Calculated properties

* a-In–Ga–Zn–O with cation ratio In:Ga:Zn = 1:1:2, O atom (bonded to 4 Zn; 2.58 Å from the defect) at an O vacancy holding one H (charge -1; as H on metal; the missing O was bonded to 1 In and 3 Zn; nearest metals Zn at 1.7 Å, In at 1.8 Å, Zn at 2.2 Å, Zn at 2.5 Å and Zn at 3.5 Å): LAK on r²SCAN geometries (remark: such values missed their lab check; a learned potential made the glass; it may ionize in a larger cell; metals trap two of the electrons, and in HSE06 such forms are almost never as stable as charge +1) nuclear quadrupole coupling constant C_Q of ¹⁷O 2.07 MHz
* a-In–Ga–Zn–O with cation ratio In:Ga:Zn = 1:3:2, O atom (bonded to 1 In and 3 Zn; to 1 In and 2 Zn without the defect; 2.70 Å from the defect) at interstitial H (charge -1; as a hydroxyl; nearest metals Ga at 2.3 Å, Zn at 2.4 Å, Zn at 2.7 Å, In at 2.8 Å and Ga at 2.8 Å): LAK on r²SCAN geometries (remark: such values missed their lab check; a learned potential made the glass; metals trap two of the electrons, and in HSE06 such forms are almost never as stable as charge +1; includes a lasting rearrangement of the glass) nuclear quadrupole coupling constant C_Q of ¹⁷O -1.79 MHz
* a-InGaZnO4 (cooling rate 3 K/ps), O atom (bonded to 2 Ga and 1 Zn; 2.84 Å from the defect) at an O vacancy holding one H (charge +1; as H on metal; the missing O was bonded to 1 In, 1 Ga and 1 Zn; nearest metals Ga at 1.9 Å, Zn at 1.9 Å, In at 2.2 Å, Ga at 3.5 Å and Ga at 3.5 Å): r2SCAN (remark: such values missed their lab check; a learned potential made the glass) nuclear quadrupole coupling constant C_Q of ¹⁷O 5.27 MHz, quadrupole asymmetry parameter η 0.35
* a-In–Ga–Zn–O with cation ratio In:Ga:Zn = 3:1:1, O atom (bonded to 2 In and 2 Zn; to 2 In, 1 Ga and 2 Zn without the defect; 2.66 Å from the defect) at an O vacancy (charge +2; the missing O was bonded to 2 In and 2 Zn; nearest metals Zn at 2.2 Å, In at 2.5 Å, Zn at 2.6 Å, In at 2.7 Å and Zn at 3.6 Å): LAK on r²SCAN geometries (remark: such values missed their lab check; a learned potential made the glass) nuclear quadrupole coupling constant C_Q of ¹⁷O -1.67 MHz
* amorphous Ga2O3 (a-Ga2O3), O atom (bonded to 3 Ga; to 4 Ga without the defect; 2.85 Å from the defect) at an O vacancy holding two H (charge +2; as one H on metal and a hydroxyl; the missing O was bonded to 3 Ga; nearest metals Ga at 1.8 Å, Ga at 1.8 Å, Ga at 2.3 Å, Ga at 2.9 Å and Ga at 3.3 Å): HSE06 on r²SCAN geometries (remark: such values missed their lab check; a learned potential made the glass; the sign means little, as η is near 1) nuclear quadrupole coupling constant C_Q of ¹⁷O -4.51 MHz
* amorphous In-Ga-Zn oxide (In:Ga:Zn = 1:4:1), O atom (of a hydroxyl; neighbours Ga at 1.91 Å (which has 4 O), Ga at 1.93 Å (5 O); H at 0.983 Å; 0.98 Å from the defect) at interstitial H (charge +1; as a hydroxyl; nearest metals Ga at 2.4 Å, Ga at 2.4 Å, Ga at 2.8 Å, Zn at 2.9 Å and Ga at 3.0 Å): LAK on r²SCAN geometries (remark: such values missed their lab check; a learned potential made the glass) nuclear quadrupole coupling constant C_Q of ¹⁷O 6.13 MHz, quadrupole asymmetry parameter η 0.67
* amorphous In-Ga oxide (In:Ga = 1:1), O atom (bonded to 2 In and 1 Ga at 1.85 to 2.13 Å) (the lower in coupling of 2 such), defect-free, quenched sample 8: r2SCAN (remark: such values missed their lab check; a learned potential made the glass) nuclear quadrupole coupling constant C_Q of ¹⁷O 4.79 MHz, quadrupole asymmetry parameter η 0.40
* a-In–Ga–Zn–O with cation ratio In:Ga:Zn = 2:1:3, O atom (of a hydroxyl; neighbours Zn at 2.01 Å (which has 4 O), In at 2.24 Å (4 O); H at 0.977 Å; 0.98 Å from the defect) at interstitial H (charge -1; as a hydroxyl; nearest metals Zn at 2.5 Å, In at 2.7 Å, Zn at 2.7 Å, Zn at 2.8 Å and In at 3.1 Å): r2SCAN (remark: such values missed their lab check; a learned potential made the glass; metals trap two of the electrons, and in HSE06 such forms are almost never as stable as charge +1; includes a lasting rearrangement of the glass) nuclear quadrupole coupling constant C_Q of ¹⁷O -5.60 MHz, quadrupole asymmetry parameter η 0.04
* amorphous Ga-Zn oxide (Ga:Zn = 1:1), O atom (bonded to 2 Ga and 1 Zn; 3.71 Å from the defect) at an O vacancy holding two H (charge 0; as two H on metals; the missing O was bonded to 2 Ga and 1 Zn; nearest metals Ga at 1.8 Å, Ga at 1.9 Å, Zn at 2.4 Å, Zn at 2.6 Å and Ga at 3.4 Å): LAK on r²SCAN geometries (remark: such values missed their lab check; a learned potential made the glass; includes a lasting rearrangement of the glass) nuclear quadrupole coupling constant C_Q of ¹⁷O 5.31 MHz
* a-In–Ga–Zn–O with cation ratio In:Ga:Zn = 1:1:4, O atom (bonded to 1 In and 3 Zn at 1.96 to 2.11 Å), non-defective cell, melt-quench realization 6: r2SCAN (remark: such values missed their lab check; a learned potential made the glass) nuclear quadrupole coupling constant C_Q of ¹⁷O 3.16 MHz, quadrupole asymmetry parameter η 0.62
* a-In–Ga–Zn–O with cation ratio In:Ga:Zn = 2:1:2, O atom (bonded to 2 In and 2 Zn; to 2 In and 1 Zn without the defect; 3.90 Å from the defect) at interstitial H (charge -1; as a hydroxyl; nearest metals In at 2.6 Å, In at 2.7 Å, Ga at 2.7 Å, In at 2.8 Å and In at 3.0 Å): HSE06 on r²SCAN geometries (remark: such values missed their lab check; a learned potential made the glass; it may ionize in a larger cell; metals trap two of the electrons, and in HSE06 such forms are almost never as stable as charge +1; includes a lasting rearrangement of the glass) nuclear quadrupole coupling constant C_Q of ¹⁷O 3.69 MHz
* amorphous GaZnO_x (Ga/Zn = 5/1), O atom (bonded to 3 Ga at 1.83 to 2.09 Å), non-defective cell, melt-quench realization 8: r2SCAN (remark: such values missed their lab check; a learned potential made the glass) nuclear quadrupole coupling constant C_Q of ¹⁷O 4.94 MHz, quadrupole asymmetry parameter η 0.72
* amorphous In-Ga-Zn oxide (In:Ga:Zn = 3:2:1), O atom (bonded to 1 In, 2 Ga and 1 Zn; 3.68 Å from the defect) at interstitial H (charge -1; as a hydroxyl; nearest metals Ga at 2.4 Å, In at 2.8 Å, Zn at 2.9 Å, Zn at 3.0 Å and Ga at 3.6 Å): LAK on r²SCAN geometries (remark: such values missed their lab check; a learned potential made the glass; it may ionize in a larger cell; metals trap two of the electrons, and in HSE06 such forms are almost never as stable as charge +1; includes a lasting rearrangement of the glass) nuclear quadrupole coupling constant C_Q of ¹⁷O -2.76 MHz
* amorphous GaZnO_x (Ga/Zn = 2/1), O atom (bonded to 2 Ga and 1 Zn at 1.86 to 1.99 Å), non-defective cell, melt-quench realization 5: r2SCAN (remark: such values missed their lab check; a learned potential made the glass) nuclear quadrupole coupling constant C_Q of ¹⁷O 3.38 MHz, quadrupole asymmetry parameter η 0.49
* amorphous InGaO_x (In/Ga = 1/5), O atom (bonded to 1 In and 2 Ga; 3.97 Å from the defect) at interstitial H (charge +1; as a hydroxyl; nearest metals Ga at 2.4 Å, Ga at 2.6 Å, Ga at 2.9 Å, Ga at 2.9 Å and In at 3.1 Å): LAK on r²SCAN geometries (remark: such values missed their lab check; a learned potential made the glass; includes a lasting rearrangement of the glass) nuclear quadrupole coupling constant C_Q of ¹⁷O 4.96 MHz
* amorphous In-Ga-Zn oxide (In:Ga:Zn = 2:1:1), O atom (bonded to 2 In, 1 Ga and 1 Zn; 2.71 Å from the defect) at an O vacancy holding one H (charge -1; as H on metal; the missing O was bonded to 1 In and 2 Ga; nearest metals Ga at 1.9 Å, Ga at 2.0 Å, In at 2.3 Å, In at 3.0 Å and Zn at 3.5 Å): r2SCAN (remark: such values missed their lab check; a learned potential made the glass; it may ionize in a larger cell; metals trap two of the electrons, and in HSE06 such forms are almost never as stable as charge +1) nuclear quadrupole coupling constant C_Q of ¹⁷O -2.11 MHz, quadrupole asymmetry parameter η 0.79
* amorphous InZnO_x (In/Zn = 1/2), O atom (bonded to 2 In and 2 Zn; 3.89 Å from the defect) at an O vacancy holding one H (charge +1; as H on metal; the missing O was bonded to 1 In and 3 Zn; nearest metals Zn at 1.7 Å, In at 1.9 Å, Zn at 2.2 Å, Zn at 2.7 Å and In at 3.3 Å): HSE06 on r²SCAN geometries (remark: such values missed their lab check; a learned potential made the glass) nuclear quadrupole coupling constant C_Q of ¹⁷O -3.41 MHz
* amorphous InZnO_x (In/Zn = 5/1), O atom (bonded to 4 In at 2.10 to 2.29 Å), non-defective cell, melt-quench realization 3: HSE06 on r²SCAN geometries (remark: such values missed their lab check; a learned potential made the glass) nuclear quadrupole coupling constant C_Q of ¹⁷O 2.75 MHz
* amorphous InGaO_x (In/Ga = 2/1), O atom (bonded to 3 In and 1 Ga; to 2 In and 1 Ga without the defect; 1.52 Å from the defect) at an O vacancy (charge +2; the missing O was bonded to 3 In and 1 Ga; nearest metals Ga at 1.8 Å, In at 2.1 Å, In at 2.1 Å, In at 2.6 Å and Ga at 3.8 Å): HSE06 on r²SCAN geometries (remark: such values missed their lab check; a learned potential made the glass; includes a lasting rearrangement of the glass) nuclear quadrupole coupling constant C_Q of ¹⁷O -2.50 MHz
* a-In–Ga–Zn–O with cation ratio In:Ga:Zn = 4:2:3, O atom (bonded to 2 In and 2 Ga; to 1 In and 2 Ga without the defect; 3.38 Å from the defect) at an O vacancy (charge 0; the missing O was bonded to 2 In and 1 Zn; nearest metals In at 1.8 Å, Zn at 2.0 Å, In at 2.1 Å, In at 3.5 Å and Ga at 3.5 Å): HSE06 on r²SCAN geometries (remark: such values missed their lab check; a learned potential made the glass) nuclear quadrupole coupling constant C_Q of ¹⁷O 3.13 MHz
* a-In–Ga–Zn–O with cation ratio In:Ga:Zn = 5:1:3, O atom (bonded to 2 In and 2 Zn; 3.72 Å from the defect) at an O vacancy (charge +2; the missing O was bonded to 2 In and 2 Zn; nearest metals In at 2.1 Å, Zn at 2.4 Å, In at 2.6 Å, Zn at 2.8 Å and Zn at 2.8 Å): LAK on r²SCAN geometries (remark: such values missed their lab check; a learned potential made the glass; includes a lasting rearrangement of the glass) nuclear quadrupole coupling constant C_Q of ¹⁷O 1.03 MHz
* a-In–Ga–Zn–O with cation ratio In:Ga:Zn = 10:1:1, O atom (bonded to 2 In, 1 Ga and 1 Zn; 3.26 Å from the defect) at an O vacancy holding two H (charge +2; as one H on metal and a hydroxyl; the missing O was bonded to 3 In and 1 Ga; nearest metals Ga at 1.8 Å, In at 2.2 Å, In at 2.5 Å, In at 2.8 Å and In at 3.6 Å): LAK on r²SCAN geometries (remark: such values missed their lab check; a learned potential made the glass; includes a lasting rearrangement of the glass) nuclear quadrupole coupling constant C_Q of ¹⁷O 2.44 MHz
* amorphous InZnO_x (In/Zn = 1/3), O atom (bonded to 1 In and 3 Zn; 3.49 Å from the defect) at interstitial H (charge -1; as H on metal; nearest metals Zn at 1.6 Å, Zn at 1.7 Å, In at 3.0 Å, Zn at 3.0 Å and In at 3.1 Å): LAK on r²SCAN geometries (remark: such values missed their lab check; a learned potential made the glass; the structure isn't a minimum in HSE06; usually not the lowest form at this charge) nuclear quadrupole coupling constant C_Q of ¹⁷O 2.89 MHz
* amorphous In-Ga oxide (In:Ga = 1:2), O atom (bonded to 3 Ga; 3.11 Å from the defect) at an O vacancy (charge 0; the missing O was bonded to 3 Ga; nearest metals Ga at 1.5 Å, Ga at 1.5 Å, Ga at 2.4 Å, Ga at 3.0 Å and Ga at 3.0 Å): LAK on r²SCAN geometries (remark: such values missed their lab check; a learned potential made the glass) nuclear quadrupole coupling constant C_Q of ¹⁷O 6.27 MHz
* amorphous In-Ga-Zn oxide (In:Ga:Zn = 3:1:2), O atom (bonded to 1 Ga and 3 Zn; 3.06 Å from the defect) at an O vacancy holding two H (charge 0; as two H on metals; the missing O was bonded to 2 In, 1 Ga and 1 Zn; nearest metals In at 2.0 Å, In at 2.2 Å, Ga at 2.3 Å, Zn at 2.8 Å and Ga at 3.3 Å): HSE06 on r²SCAN geometries (remark: such values missed their lab check; a learned potential made the glass; includes a lasting rearrangement of the glass) nuclear quadrupole coupling constant C_Q of ¹⁷O -2.72 MHz
* amorphous GaZnO_x (Ga/Zn = 1/2), O atom (bonded to 2 Ga and 1 Zn; 3.80 Å from the defect) at an O vacancy with one H 2.6 Å away (charge -1; as H on metal; the missing O was bonded to 4 Zn; the metals nearest to the vacant site are Zn at 1.5 Å, Zn at 1.6 Å, Zn at 1.8 Å, Zn at 2.1 Å and Zn at 3.5 Å): HSE06 on r²SCAN geometries (remark: such values missed their lab check; a learned potential made the glass; metals trap two of the electrons, and in HSE06 such forms are almost never as stable as charge +1) nuclear quadrupole coupling constant C_Q of ¹⁷O 4.47 MHz
* a-In–Ga–Zn–O with cation ratio In:Ga:Zn = 5:1:6, O atom (bonded to 4 Zn at 1.91 to 2.00 Å), non-defective cell, melt-quench realization 7: r2SCAN (remark: such values missed their lab check; a learned potential made the glass) nuclear quadrupole coupling constant C_Q of ¹⁷O -2.07 MHz, quadrupole asymmetry parameter η 0.18
* a-In–Ga–Zn–O with cation ratio In:Ga:Zn = 1:3:6, O atom (bonded to 1 Ga and 2 Zn; 3.00 Å from the defect) at an O vacancy (charge +2; the missing O was bonded to 1 Ga and 3 Zn; nearest metals Zn at 2.0 Å, Zn at 2.0 Å, Ga at 2.2 Å, Zn at 2.8 Å and Ga at 3.0 Å): LAK on r²SCAN geometries (remark: such values missed their lab check; a learned potential made the glass; includes a lasting rearrangement of the glass; the sign means little, as η is near 1) nuclear quadrupole coupling constant C_Q of ¹⁷O -3.90 MHz
* a-In–Ga–Zn–O with cation ratio In:Ga:Zn = 1:2:1, O atom (bonded to 2 Ga and 1 Zn; 3.72 Å from the defect) at interstitial H (charge -1; as a hydroxyl; nearest metals Ga at 2.4 Å, Ga at 2.4 Å, In at 2.8 Å, Ga at 2.9 Å and Ga at 3.0 Å): r2SCAN (remark: such values missed their lab check; a learned potential made the glass; it may ionize in a larger cell; metals trap two of the electrons, and in HSE06 such forms are almost never as stable as charge +1; includes a lasting rearrangement of the glass) nuclear quadrupole coupling constant C_Q of ¹⁷O 5.80 MHz, quadrupole asymmetry parameter η 0.51
* a-In–Ga–Zn–O with cation ratio In:Ga:Zn = 2:3:1, O atom (bonded to 1 In and 2 Ga; 2.82 Å from the defect) at an O vacancy with one H 4.2 Å away (charge -1; as H on metal; the missing O was bonded to 2 In and 2 Ga; the metals nearest to the vacant site are In at 1.6 Å, Zn at 1.8 Å, Ga at 1.9 Å, Ga at 3.1 Å and Ga at 3.6 Å): LAK on r²SCAN geometries (remark: such values missed their lab check; a learned potential made the glass; it may ionize in a larger cell; metals trap two of the electrons, and in HSE06 such forms are almost never as stable as charge +1) nuclear quadrupole coupling constant C_Q of ¹⁷O 4.55 MHz
* amorphous InZnO_x (In/Zn = 1/1), O atom (bonded to 1 In and 3 Zn; 3.32 Å from the defect) at an O vacancy (charge +2; the missing O was bonded to 2 In and 2 Zn; nearest metals In at 2.1 Å, In at 2.2 Å, Zn at 2.4 Å, Zn at 2.7 Å and Zn at 3.3 Å): LAK on r²SCAN geometries (remark: such values missed their lab check; a learned potential made the glass) nuclear quadrupole coupling constant C_Q of ¹⁷O 2.82 MHz